B2PAs (space group I-42d, tetragonal) (uniaxially strained by -4.5% along [110], zero transverse strain) was studied in DFT (r2SCAN), where its ΔE vs. the undeformed cell equals 32.71 meV atom⁻¹ and its uniaxial stress (tension positive) equals -19.31 GPa.
tetragonal yttrium disilicide (+3% biaxial strain parallel to (110)) was studied in PET-OMat-S (machine-learned potential), where its ΔE vs. the undeformed cell equals 16.73 meV atom⁻¹ and its avg. in-plane stress (+ = tension) equals 4.515 GPa.
Within DFT (r2SCAN), Ba2SrCu3O6 (space group C2/m, monoclinic) (under biaxial strain of +2.4% in the (100) plane, other dimensions fixed) is found to have a ΔE vs. the undeformed cell of 14.34 meV atom⁻¹ and an avg. in-plane stress (+ = tension) of 6.241 GPa.
Within DFT (r2SCAN), Ag3As11 (space group Cm, monoclinic) (under biaxial strain of +2% in the (001) plane, other dimensions fixed) is found to have a ΔE vs. the undeformed cell of 5.512 meV atom⁻¹.
Within r2SCAN+D3(BJ), 3R-molybdenum(IV) selenide (space group R3m, rhombohedral) (uniaxially strained by -3% along [11-20], zero transverse strain) is found to have a ΔE vs. the undeformed cell of 11.71 meV atom⁻¹ and a uniaxial stress (tension positive) of -6.341 GPa.
Within DFT (r2SCAN), InGa5BAs7 (space group R3m, rhombohedral) (uniaxially strained by +3% along [0001], zero transverse strain) is found to have a ΔE vs. the undeformed cell of 9.749 meV atom⁻¹ and a uniaxial stress (tension positive) of 4.566 GPa.
CuAl2-type Ta2Ni (space group I4/mcm) (-3% biaxial strain in the (001) plane) was studied in EAM (force field), where its ΔE vs. the undeformed cell equals 21.20 meV atom⁻¹ and its avg. in-plane stress (+ = tension) equals -6.985 GPa.
Within GFN1-xTB (tight binding), GaAl2P3 (space group P3m1, trigonal) (-3.6% biaxial strain parallel to (0001)) is found to have a ΔE vs. the undeformed cell of 28.66 meV atom⁻¹ and an avg. in-plane stress (+ = tension) of -6.345 GPa.